Simulation summary

Formula  Symmetry  Functional  Result
CsCr2Cl6  P-31m  r2SCAN+U+rVV10  EFG tensor eigenvalue Vzz for Cs -8.94 ×10²¹ V/m²; η of the EFG at Cs 0.19; Cs NQCC (absolute value) 0.742 MHz; highest-frequency Cs NQR line 0.158 MHz; EFG tensor eigenvalue Vzz for Cr 5.39 ×10²¹ V/m²; η of the EFG at Cr 0.04
Na2CaCdAs2  Pmc21  r²SCAN  formation enthalpy -0.83 eV atom⁻¹
C6H10N8S2  C2/c  r2SCAN+rVV10  C44 8.3 GPa; C55 14.2 GPa; C66 5.9 GPa; C15 5.0 GPa; C25 4.7 GPa; C35 4.8 GPa
Nb3N  Pnma  r²SCAN  bulk modulus B0 207 GPa
V6O11F  P1  r2SCAN+U  V 3d orbital occupancy per atom 2.9; band center ε_3d − E_VBM of occupied V states -3.61 eV; O 2p orbital occupancy per atom 4.9; band center ε_2p − E_VBM of occupied O states -4.28 eV; F 2p orbital occupancy per atom 5.6; band center ε_2p − E_VBM of occupied F states -6.14 eV
MnCu6Zn2  C2/m  r²SCAN  C11 208 GPa; C12 123 GPa; C13 83.5 GPa; C22 167 GPa; C23 124 GPa; C33 209 GPa
SrCeGe2O7  C2  r²SCAN  EFG tensor eigenvalue Vzz for Ge 5.67 ×10²¹ V/m²; η of the EFG at Ge 0.53; Ge NQCC (absolute value) 26.8 MHz; highest-frequency Ge NQR line 4.37 MHz
Nb2V4Mo3  C2/m  r²SCAN  C44 41.6 GPa; C55 42.5 GPa; C66 81.2 GPa; C15 12.6 GPa; C25 20.9 GPa; C35 -32.3 GPa
Sc2As  P-62m  r²SCAN  spectral width of the hyperbolic regime 0.00 eV; average interband ε₂ between 800 and 2500 nm 25
ZrAt2Br  Cmcm  r2SCAN+rVV10  EFG tensor eigenvalue Vzz for Br -9.31 ×10²¹ V/m²; η of the EFG at Br 0.66; Br NQCC (absolute value) 69.5 MHz; highest-frequency Br NQR line 37.2 MHz
EuYIn2  P4/mmm  r²SCAN  Fermi-level density of states 0.72 per eV per atom
sodium monosilicide  C2/c  r²SCAN  effective electron mass at 9° to the [10−1] direction 0.34 m_e; conduction-band effective mass along b 0.50 m_e; effective electron mass at 14° to the [101] direction 0.55 m_e